{"compound": "Y3ScO6", "space_group": "#148", "system": "Ni_Sc center (site 1 of 2), 1/4 substitution", "method": "DD-r2SCANH", "computed gap between the highest occupied and lowest unoccupied levels [eV]": 0.000, "net spin magnetic moment per cell [Bohr magnetons]": 1, "highest spin magnetic moment among all atomic sites [Bohr magnetons]": 1.409}
{"compound": "orthorhombic GeSe", "system": "Co_Ge center, 1/16 substitution", "method": "rVV10", "computed gap between the highest occupied and lowest unoccupied levels [eV]": 0.168}
{"compound": "tetragonal In2S3", "system": "As_S center (site 1 of 3), 1/24 substitution", "method": "PBEsol", "computed gap between the highest occupied and lowest unoccupied levels [eV]": 0.000}
{"compound": "Sb4SSeTe4", "space_group": "R3m", "method": "r2SCAN+D3(BJ)", "computed gap between the highest occupied and lowest unoccupied levels [eV]": 0.148}
{"compound": "InGa2P3", "space_group": "P2", "system": "neutral P-on-In antisite, 24-atom cell", "method": "PBEsol+D3(BJ)", "computed gap between the highest occupied and lowest unoccupied levels [eV]": 0.000}
{"compound": "SnSi2Ge3", "space_group": "#25", "method": "r2SCAN+SOC", "computed gap between the highest occupied and lowest unoccupied levels [eV]": 0.069}
{"compound": "kesterite Cu2ZnSnSe4", "space_group": "I-4", "method": "HSE06", "computed gap between the highest occupied and lowest unoccupied levels [eV]": 0.824}
{"compound": "AgCu2PS4", "space_group": "Pmn21", "system": "Pd substituting for Cu, 25% Pd", "method": "HSE06", "computed gap between the highest occupied and lowest unoccupied levels [eV]": 1.159, "net spin magnetic moment per cell [Bohr magnetons]": 1, "highest spin magnetic moment among all atomic sites [Bohr magnetons]": 0.532}
{"compound": "Ba5Sb4", "space_group": "#14", "system": "S_Sb center (7-fold site), 1/16 substitution", "method": "PBEsol", "computed gap between the highest occupied and lowest unoccupied levels [eV]": 0.000}
{"compound": "Ca2GeP2", "space_group": "#36", "system": "P_Ge⁰ center, 30-atom supercell", "method": "r²SCAN", "computed gap between the highest occupied and lowest unoccupied levels [eV]": 0.000}
{"compound": "Na5NpO6", "space_group": "#12", "system": "Np_Na⁰ center (site 2 of 3), 36-atom supercell", "method": "HLE17", "computed gap between the highest occupied and lowest unoccupied levels [eV]": 0.290}
{"compound": "PbSn4Se5", "space_group": "C2/m", "method": "HSE03", "computed gap between the highest occupied and lowest unoccupied levels [eV]": 0.000}
{"compound": "SrSc2Te4", "space_group": "#11", "system": "Ba_Sr center, 1/4 substitution", "method": "PBEsol", "computed gap between the highest occupied and lowest unoccupied levels [eV]": 0.000}
{"compound": "Cd5Hg3Se6Te2", "space_group": "#1", "method": "vdW-DF-C09", "computed gap between the highest occupied and lowest unoccupied levels [eV]": 0.045}
{"compound": "Mg5SSe4", "space_group": "Immm", "system": "As substituting for S, 1 in 7", "method": "DD-RSH-CAM", "computed gap between the highest occupied and lowest unoccupied levels [eV]": 1.444, "net spin magnetic moment per cell [Bohr magnetons]": 1, "highest spin magnetic moment among all atomic sites [Bohr magnetons]": 0.436}
{"compound": "Sn3Ge4Se2Te5", "space_group": "#8", "system": "Sb_Ge center (site 1 of 4), Sb doping level: 25%", "method": "PBEsol", "computed gap between the highest occupied and lowest unoccupied levels [eV]": 0.000}
{"compound": "Cs2SeCl6", "space_group": "#225", "system": "Cs_i⁰ center, 36-atom supercell", "method": "DD-r2SCANH", "computed gap between the highest occupied and lowest unoccupied levels [eV]": 3.091, "net spin magnetic moment per cell [Bohr magnetons]": 1, "highest spin magnetic moment among all atomic sites [Bohr magnetons]": 0.446}
{"compound": "Sr6Sn2O", "space_group": "#14", "system": "V_Sr⁰ center (site 2 of 3), 36-atom supercell", "method": "HSE06", "computed gap between the highest occupied and lowest unoccupied levels [eV]": 0.000, "highest spin magnetic moment among all atomic sites [Bohr magnetons]": 0.025}
{"compound": "Ga4NP2As", "space_group": "#6", "system": "As_P⁰ center (site 2 of 2), 32-atom supercell", "method": "SCAN+rVV10", "computed gap between the highest occupied and lowest unoccupied levels [eV]": 0.000}
{"compound": "Ga3NPAs", "space_group": "P3m1", "system": "Sb substituting for As (site 1 of 2), 1 in 8", "method": "LDA", "computed gap between the highest occupied and lowest unoccupied levels [eV]": 0.000}
{"compound": "In4Al2P5As", "space_group": "#25", "system": "Ga_Al center (site 1 of 2), 1/4 substitution", "method": "HSE06", "computed gap between the highest occupied and lowest unoccupied levels [eV]": 1.635}
{"compound": "cinnabar-type HgO", "system": "Co_Hg center, 1/12 substitution", "method": "PBE0", "computed gap between the highest occupied and lowest unoccupied levels [eV]": 2.208, "net spin magnetic moment per cell [Bohr magnetons]": 3, "highest spin magnetic moment among all atomic sites [Bohr magnetons]": 2.669}
{"compound": "InGa2As3", "space_group": "#115", "system": "Ga_i⁰ center, 24-atom supercell", "method": "r²SCAN", "computed gap between the highest occupied and lowest unoccupied levels [eV]": 0.000}
{"compound": "In3Al3As2Sb4", "space_group": "#8", "system": "Te_Sb center (site 4 of 4), Te doping level: 25%", "method": "N12", "computed gap between the highest occupied and lowest unoccupied levels [eV]": 0.000}